First-principles data

Formula  System  Method  Remark  Result
α-quartz SiO2(10-10) with 7.6 vicinal silanols per nm²  those unreacted O-H bonds that were held in place (9 per cell) around the step O-H* + SiMe3(NMe2) → O-SiMe3* + HNMe2, 1.3 nm² cell  finite-field PBEsol  not checked against measurements; the product may have lower forms; each bond is taken as a local mode  total integrated IR intensity of their stretching bands after the step (out-of-plane polarization) 57 km/mol
amorphous InGaZnO$_4$ with 6.9 OH/nm²  those unreacted O-H bonds that were held in place (4 per cell) around the step O-H* + Si(OEt)4 → O-Si(OEt)3* + EtOH, 1.2 nm² per periodic cell  finite-field PBEsol  not checked against measurements; one small patch, and a learned potential made the glass; the product may have lower forms; each bond is taken as a local mode  total integrated IR intensity of their stretching bands after the step (out-of-plane polarization) 50 km/mol
otherwise H-terminated Si(110)  those unreacted Ge-H bonds that were held in place (1 per cell) around the step SiH3* → SiH* + H2(g) (at two bonded surface atoms (Ge-SiH3 and Ge-H)), 1.3 nm² per periodic cell  finite-field PBEsol  not checked against measurements; each bond is taken as a local mode  ΣI_IR of their stretches (before the step, E ∥ surface normal) 10 km/mol
β-Si3N4(0001) with 6.0 NH2 and 6.0 NH per nm²  those unreacted N-H bonds that were held in place (19 per cell) around the step N-H* + Si(nPr)Cl3 → N-Si(nPr)Cl2* + HCl, 1.5 nm² cell  finite-field PBEsol  not checked against measurements; the product may have lower forms; each bond is taken as a local mode  total integrated IR intensity of their stretching bands after the step (out-of-plane polarization) 161 km/mol
otherwise H-covered Ge(001) (2 × 1), top layer Si  those unreacted Si-H bonds that were held in place (14 per cell) around the step Cl* + H* → HCl(g) (with both atoms from the first of two neighbouring top atoms that aren't dimerised (SiH-Cl and SiH-H); each site atom also has an outer H), 2.6 nm² per periodic cell  finite-field PBEsol  not checked against measurements; each bond is taken as a local mode  ΣI_IR of their stretches (before the step, E ∥ surface normal) 195 km/mol
hydrogen-covered (100) face of Si$_{0.5}$Ge$_{0.5}$ (2×1 phase, one H bound to each dimer atom)  those unreacted Ge-H bonds that were held in place (4 per cell) around the step Si-H* + SiMe3(NMe2) → Si-SiMe3* + HNMe2, 1.2 nm² per periodic cell  finite-field PBEsol  not checked against measurements; one random arrangement of the alloy; the product may have lower forms; each bond is taken as a local mode  total integrated IR intensity of their stretching bands after the step (out-of-plane polarization) 84 km/mol